According to r2SCAN meta-GGA, Hf3GaC (Cmcm, #63) has a computed band gap of 0.0 eV.
According to r2SCAN meta-GGA, a Ba6Pd5(02-21) slab (R-3, #148) has a surface energy of 0.5 J/m².
At the r2SCAN meta-GGA level, a Sr20Ge11(101) slab (Amm2, #38) shows a surface energy of 0.6 J/m².
According to r2SCAN meta-GGA, BaCa2H5F (P-62m, #189) has a net magnetic moment of 0.0 μB per atom.